Calculated properties

CH<sub>2</sub>F<sub>2</sub> adsorbed on a bare TiSi<sub>2</sub> (C54) (001) slab (coverage 0.64 per nm², intact) was studied in r²SCAN+rVV10 (remark: the thin slab distorts; the surface is metastable, as it has a lower form), where its surface preparation energy (distortion to the adsorption geometry) equals 0.03 eV, its E(adsorbate in adsorbed geometry) − E(relaxed free adsorbate) equals 0.05 eV, its interaction energy of the deformed adsorbate and surface equals -0.70 eV, its change in nonlocal dispersion energy on adsorption equals -0.16 eV, its change in zero-point energy upon adsorption equals 0.02 eV and its harmonic wavenumber of the highest-frequency adsorbate mode equals 3147 cm⁻¹.

wurtzite Al0.67Sc0.33N with La on 16.7% of the cation sites (stress-free, one quasi-random Al24Sc16La8N48 cell, uniform polarization reversal through the layered hexagonal structure) was studied in DFT-LDA (remark: the same calculation in r2SCAN+rVV10 missed its lab check; real films switch at far lower fields), where its E<sub>c</sub> (intrinsic, max. path slope, forward) equals 20.0 MV/cm and its intrinsic coercive field from max. dE/dP along the path, backward switching equals 21.4 MV/cm.